Compound; Case; Functional; Remark; log10(θ) at adsorption-desorption equilibrium for the intact molecule, 250 °C, reactions ignored
a-SiO2 with an OH site density of 4.1 sites/nm²; "HfCl4 adsorbed on a full inhibitor layer of butylphosphonic acid (bound by BuPO3H2 + OH* → PC4H10O3* + H2O; 3.4 per nm²), in-plane cell area 1.45 nm², pressure of the gas 10 Pa"; transition-state theory on HSE06-D3(BJ)//r²SCAN+rVV10; "not checked against measurements; one patch of a glass that a learned potential made; the slab has a lower form; with estimated vibrations"; 0.0